Simulation summary

[transition-state theory on optB88-vdW//r2SCAN+rVV10] amorphous SiO2 surface with an OH density of 4.1 nm⁻², RuO4 adsorbed on a full inhibitor layer of octylphosphonic acid (bound by OctPO3H2 + OH* → PC8H18O3* + H2O; 4.1 per nm²), less one molecule per cell,, 10 Pa gas pressure, 1.45 nm² cell (remark: not checked against measurements; one patch of a glass that a learned potential made; the reference layer relaxed to a lower form; the slab has a lower form; with estimated vibrations): log10(θ) at adsorption-desorption equilibrium for the intact molecule, 250 °C, reactions ignored = -6.5
[r²SCAN] InGaZnO4 with an amorphous structure, O atom (bonded to 1 In, 1 Ga and 1 Zn; 3.84 Å from the defect) at interstitial H (charge -1; as a hydroxyl; nearest metals Ga at 2.4 Å, Ga at 2.5 Å, Ga at 2.7 Å, In at 2.8 Å and Ga at 2.9 Å) (remark: such values missed their lab check; a learned potential made the glass; it may ionize in a larger cell; metals trap two of the electrons, and in HSE06 such forms are almost never as stable as charge +1): ¹⁷O quadrupole coupling C_Q (eQV_zz/h) = 4.12 MHz, asymmetry parameter η of the electric field gradient tensor = 0.61
[ωB97M-V//r2SCAN+rVV10] amorphous HfO2 surface with an OH density of 6.7 nm⁻², reaction [C4H9S]* + HfCp2Me2 → Me* + [C4H9S]Hf(C5H5)2Me (HfCp2Me2 = bis(cyclopentadienyl)dimethylhafnium) at a full inhibitor layer of butanethiol (bound by BuSH + OH* → C4H9S* + H2O; 3.3 per nm²), 1.19 nm² surface unit cell (remark: not checked against measurements; one patch of a glass that a learned potential made; the separated products may be too high): reaction energy between isolated reactants and isolated products = 0.36 eV